DFT results

Crystal & Space group & Functional & Remark & Incompressibility [GPa] \\
\hline
intermetallic Ta$_3$W$_2$Ti & P4/mmm & EAM (force field) & - & 200 \\
intermetallic Mg$_2$PtAg & P4/mmm & GGA-PBEsol & - & 92 \\
intermetallic Ru$_2$Ni & P$\bar{3}$m1 & GGA-PBEsol & - & 289 \\
ZrTaPd10 & C2/m & GGA-PBEsol & - & 205 \\
Ba4SeSH4 & Cmmm & optB88-vdW & - & 37 \\
intermetallic AlLaSn & P6$_3$/mmc & HSE06 hybrid DFT & - & 66 \\
Nowotny–Juza LiZnAs & - & GGA-PBEsol & - & 60 \\
tantalum molybdenum carbide (Ta$_3$MoC$_4$) & Pmmm & PET-MAD-S 1.6 (machine-learned potential) & - & 269 \\
lanthanum aluminum gallium oxide (LaAlGa$_2$O$_6$) & R$\bar{3}$ & SevenNet-0 (machine-learned potential) & - & 140 \\
MgGeN$_2$ & I$\bar{4}$2d & SG4 & - & 158 \\
Ca$_4$Au$_4$As$_3$P & Cm & GGA-PBEsol & - & 67 \\
CdSbP & C2 & B3LYP & - & 32 \\
Al$_5$PAs$_3$Sb & R3m & PET-OMat-S (machine-learned potential) & - & 64 \\
intermetallic MnFe$_2$Pd$_3$ & P4/mmm & PET-OMat-S (machine-learned potential) & not the ground state & 123 \\
yttrium molybdenum oxide (Y$_3$MoO$_6$) & R$\bar{3}$ & CHGNet 0.3.0 (machine-learned potential) & - & 111 \\
intermetallic Ba$_2$CuIn & Fm$\bar{3}$m & GGA-PBEsol & - & 27 \\
palladium platinum nickel silicide (PdPtNiSi$_3$) & R3m & PET-OMat-S (machine-learned potential) & - & 135 \\
Ta2V2WCr & P4mm & PET-OMat-S (machine-learned potential) & - & 202 \\
ordered W$_{0.5}$Mo$_{0.5}$Ru$_3$ & P$\bar{6}$m2 & GGA-PBEsol & - & 334 \\
Hg4SSe2Te & Pmm2 & GGA-PBEsol & - & 50 \\
CuNi2AuN & P4/mmm & GGA-PBEsol & - & 221 \\
La$_2$CN$_2$O$_2$ & P$\bar{3}$m1 & GGA-PBEsol & - & 107 \\
strontium platinum germanide (Sr$_2$Pt$_3$Ge) & R$\bar{3}$m & MACE-MPA-0 (machine-learned potential) & - & 94 \\
La2TeSeO6F2 & P1 & GGA-PBEsol & - & 28 \\
BeLiAgGeS4 & No. 82 & CAM-B3LYP+SOC & - & 61 \\
indium gallium aluminum antimonide (InGa$_3$Al$_2$Sb$_6$) & Pmm2 & GGA-PBEsol & - & 51 \\
cesium aluminum silicide (CsAlSi) & P$\bar{6}$m2 & PET-MAD-S 1.6 (machine-learned potential) & - & 34 \\
intermetallic WPd$_3$In$_2$ & P4/mmm & GGA-PBEsol & - & 174 \\
sodium aluminum gallium selenide (Na$_2$AlGaSe$_4$) & I$\bar{4}$2m & GGA-PBEsol & - & 32 \\
ordered HfTe$_{0.5}$Se$_{0.5}$ & Pc & PET-OMat-S (machine-learned potential) & - & 118 \\
Cs$_2$SrZn$_2$Se$_2$S$_2$ & C2/m & PET-OMAD-S+D3(BJ) (machine-learned potential) & - & 33 \\
W2SeS2Te & Cm & rVV10 & - & 50 \\